DFT results

AcH₃F₆ (space group #160) by r2SCAN -> average net Bader charge per Ac atom 2.55 e, average net Bader charge per H atom 0.75 e, average net Bader charge per F atom -0.80 e
SrCaMnF₆ (space group #149) by r²SCAN+U -> average net Bader charge per Sr atom 1.71 e, average net Bader charge per Ca atom 1.70 e, average net Bader charge per Mn atom 1.64 e, average net Bader charge per F atom -0.84 e
Ba(XeF₂)₅(AsF₆)₂ (space group #69) by r2SCAN -> average net Bader charge per Ba atom 1.82 e, average net Bader charge per As atom 3.27 e, average net Bader charge per Xe atom 1.26 e, average net Bader charge per F atom -0.67 e
Sr4Pd2Ag (space group Cm) by r2SCAN -> average net Bader charge per Sr atom 1.20 e, average net Bader charge per Pd atom -1.70 e, average net Bader charge per Ag atom -1.39 e